crystal	case	method	H–H–Zr bond angle [deg]
zircon (ZrSiO4)	complex of H in an interstitial position and H in an interstitial position, charge 0, C2 symmetry, atom: the other of the defect's two H, with 1 H and 1 Zr as neighbours	r²SCAN	80